Simulation summary

r2SCAN molecular dynamics predicts that the recoil ejection of ZnF from the surface of initially bare amorphous InGaZnO4, then modified (O replaced by 2 F: 7.7 per nm²) (kick along the outward normal to the group ZnF as a whole with ligands that it shared with its neighbours, which has 1 Zn-O, 3 Zn-F and 1 F-Ga bonds to the surface and whose Zn lies 1.01 Å below the highest atom, 1.16 nm² cell at 0 K, one trajectory after a recoil of 7.113 eV, the departing fragment being the kicked atoms with any ligands that hung on them, less any that have broken away) (remark: may be off, as the trajectory didn't conserve energy well; a learned potential made the glass) has a departing fragment's kinetic energy normal to the surface at 147.83 fs of 0.76 eV, a departing fragment's kinetic energy normal to the surface at 188.89 fs of 0.65 eV and a departing fragment's kinetic energy normal to the surface at 227.89 fs of 0.86 eV. r2SCAN molecular dynamics predicts that the recoil ejection of HfF from the surface of originally bare monoclinic HfO2(-111) to which HF has been added at 3.1 per nm² (25.49 eV recoil of HfF as a whole along the outward surface normal, 5 Hf-O bonds to the surface, Hf 2.23 Å below the highest atom, 1.31 nm² cell, 0 K, single trajectory, departing fragment = kicked atoms plus any ligands still attached, minus any atoms that broke away) has a departing fragment's kinetic energy normal to the surface at 10.3 fs of 23.87 eV, a departing fragment's kinetic energy normal to the surface at 22.3 fs of 20.55 eV, a departing fragment's kinetic energy normal to the surface at 32.8 fs of 17.38 eV, a departing fragment's kinetic energy normal to the surface at 46.3 fs of 13.34 eV, a departing fragment's kinetic energy normal to the surface at 61.3 fs of 9.58 eV and a departing fragment's kinetic energy normal to the surface at 77.8 fs of 7.47 eV. r2SCAN molecular dynamics gives the recoil ejection of RuH from the surface of Ru(0001), with a full layer of H in fcc hollows (kick along the outward normal to the group RuH as a whole with ligands that it shared with its neighbours, which has 9 Ru-Ru, 2 Ru-H and 2 H-Ru bonds to the surface and whose Ru lies 1.04 Å below the highest atom, 1.01 nm² cell at 0 K, one trajectory after a recoil of 8.631 eV, the departing fragment being the kicked atoms with any ligands that hung on them, less any that have broken away) a departing fragment's kinetic energy normal to the surface at 13.99 fs of 7.43 eV, a departing fragment's kinetic energy normal to the surface at 27.19 fs of 6.27 eV, a departing fragment's kinetic energy normal to the surface at 42.59 fs of 5.17 eV, a departing fragment's kinetic energy normal to the surface at 59.77 fs of 4.02 eV, a departing fragment's kinetic energy normal to the surface at 79.57 fs of 2.57 eV and a departing fragment's kinetic energy normal to the surface at 105.97 fs of 1.43 eV.